{"compound": "gas-phase dissociative ionization e⁻ + La(NH2)(NMe2)2 → La(NMe2)2 + NH2⁺ + 2 e⁻", "method": "r²SCAN-D4//ωB97X-D3(BJ)", "remark": "not checked against measurements", "thermochemical threshold energy at 0 K [eV]": 14.85}
{"compound": "adsorbed HCl splitting into Cl* and H* on the Ni/Si-terminated NiSi (111) facet precovered with 6.9 Cl per nm²", "system": "1.16 nm² of surface per periodic cell", "method": "r²SCAN+rVV10//rev-vdW-DF2", "remark": "not checked against measurements; the layer rearranges into a higher form than its reference, and a lower one may exist", "reaction energy (each species adsorbed separately) [eV]": -0.59}
{"compound": "adsorbed Zn(C2H5)2 on Mo(110) with preadsorbed N(CH3)2 at 3.6 per nm²", "system": "1.12 nm² of surface per periodic cell", "method": "RPBE//rev-vdW-DF2", "remark": "the same calculation in rev-vdW-DF2 missed its lab check on clean surfaces; the layer rearranges into a higher form than its reference, and a lower one may exist; an adsorbed state may be short-lived; it may split as it lands", "change in adsorption energy from the clean surface (positive if weaker) [eV]": 2.04}
{"compound": "amorphous 4:2:3 indium-gallium-zinc oxide", "system": "O atom (neighbours Ga at 1.93 Å (which has 5 O), In at 2.12 Å (6 O), In at 2.27 Å (5 O), Zn at 2.31 Å (4 O); 2.5 Å from the defect) at an O vacancy with one H 2.8 Å away (charge -1; as H on metal; the missing O was bonded to 3 In; the metals nearest to the vacant site are In at 1.9 Å, In at 2.0 Å, In at 2.5 Å, In at 3.1 Å and In at 3.2 Å)", "method": "r2SCAN", "remark": "not checked against measurements; a learned potential made the glass; metals trap two of the electrons, and in HSE06 such forms are almost never as stable as charge +1; without the cell's charged background, about 0.2 eV higher per unit of positive charge; with the core hole its sign may differ", "initial-state O 1s binding-energy shift (relative to its element's mean in the defect-free film) [eV]": -0.17, "initial-state O 1s binding-energy shift (relative to the same atom without the defect) [eV]": -0.74}
{"compound": "As_2O≡Ga• near Al2O3 on cation-terminated In0.5Ga0.5As(001)", "system": "0.5 Å into the In0.5Ga0.5As from interface 2, the lower cation-terminated (001) face of In0.5Ga0.5As against Al2O3, total charge 0, reaction: Ga• + H2S → Ga-SH + H", "method": "HISS", "remark": "one path at one site in one model; the dangling bond's spin starts on another atom; the released atom ends up bonded, not free; not checked against measurements", "forward barrier [eV]": 1.01, "reverse barrier [eV]": 0.07, "reaction energy (final less initial state) [eV]": 0.95}
{"compound": "SiH2I2* → SiH2I* + I* on Br-precovered, Si-terminated TaSi2(10-12) (7.9 Br/nm²)", "system": "1.53 nm² of surface per periodic cell", "method": "optB88-vdW//rev-vdW-DF2", "remark": "the same calculation in rev-vdW-DF2 missed its lab check on clean surfaces' barriers; the surface itself rearranges; an adsorbed state may be short-lived; it may split as it lands; the layer has a lower arrangement that the search missed; the layer rearranges into a higher form than its reference, and a lower one may exist; may include a further rebuilding of the surface; only an estimate, as no saddle converged", "activation barrier from the adsorbed reactant [eV]": 2.64}
{"compound": "organosilicate glass (SiCOH) with one methyl group to each Si (modelled as Si22C22O33H66)", "system": "one Cl2 molecule, at one cell's bottleneck, centred 1.19 Å from the nearest atom of the undisturbed glass, closest contact Cl to H 2.64 Å", "method": "rev-vdW-DF2 on r²SCAN+rVV10 geometries", "remark": "not checked against measurements; the glass is a bond-switching model; for the intact gas, which may also react with the glass; what the saddle joins is unconfirmed; the barrier is only a lower bound for its path; one of the path's saddles is unconfirmed, so the barrier may be too low; a lower path may be missing", "barrier to permeation (highest point of the easiest path through the glass, relative to the free gas) [eV]": 0.48, "barrier to diffusion (highest point of the easiest path through the glass, relative to the lowest site) [eV]": 0.87}
{"compound": "zircon (ZrSiO4)", "system": "interstitial H, charge 0, spin 1/2, about C1 symmetry, nucleus: Zr with 8 O at 2.16 to 2.34 Å and 1 H at 2.53 Å, with the most spin", "method": "PBEsol on HSE06 geometries", "remark": "not checked against measurements; this charge is never the stable one", "quadrupole coupling eQVzz/h of ⁹¹Zr [MHz]": -36.5}
{"compound": "amorphous 1:4:1 indium-gallium-zinc oxide", "system": "O atom (bonded to 2 In and 2 Ga at 1.94 to 2.31 Å), quenched structure 7, no defects", "method": "LAK on r²SCAN geometries", "remark": "such values missed their lab check; a learned potential made the glass", "quadrupole coupling C_Q of ¹⁷O [MHz]": 1.33}
{"compound": "amorphous In-Ga-O with In:Ga = 1:2", "system": "O atom (bonded to 1 In and 2 Ga; 3.63 Å from the defect) at interstitial H (charge +1; as a hydroxyl; nearest metals Ga at 2.3 Å, Ga at 2.4 Å, In at 2.8 Å, Ga at 3.0 Å and Ga at 3.0 Å)", "method": "r2SCAN", "remark": "such values missed their lab check; a learned potential made the glass", "quadrupole coupling C_Q of ¹⁷O [MHz]": 3.99, "field-gradient asymmetry η": 0.39}
{"compound": "GaP (gallium phosphide)", "system": "Mo_i migration, path: the lowest for long-range travel, charge 0", "method": "r2SCAN", "remark": "a change of spin could lower the barrier; not checked against measurements", "migration barrier [eV]": 1.70, "migration volume (positive if pressure raises the barrier) [Å³]": 17.1, "slope of the migration barrier with tensile biaxial strain in the (001) plane (minimum over orientations) [meV/%]": -127, "slope of the migration barrier with tensile biaxial strain in the (001) plane (maximum over orientations) [meV/%]": -68, "slope of the migration barrier with tensile strain under uniaxial stress along [110] (minimum over orientations) [meV/%]": -86, "slope of the migration barrier with tensile strain under uniaxial stress along [110] (maximum over orientations) [meV/%]": 1}
{"compound": "the aqueous cleavage of the Si-Si bond of SiH(SiH3)F-SiH3 (a cluster model of silicon) by OH⁻ with N(CH3)4⁺", "system": "3 further explicit waters, etchant at 1 mol/L, its parts already together, associative path", "method": "ωB97M-V/SMD//B3LYP-D4", "remark": "this method missed its lab check; the change with temperature is unreliable", "Gibbs energy barrier at 80 °C (largest rise from the reactants or any minimum reached first) [kJ/mol]": 39.0, "log10 of the Eyring rate per bond in s⁻¹ (80 °C, 1 mol/L of preassociated etchant)": 7.1}